| Formula | System | Functional | Net spin on all the Mn atoms [electrons] | Net spin on all the O atoms [electrons] | Net spin on all the Ti atoms [electrons] |
|---|---|---|---|---|---|
| rutile TiO₂ | Mn replacing Ti, charge 0, spin 3/2, about D2h symmetry | PBEsol on HSE06 geometries | 2.65 | 0.25 | 0.10 |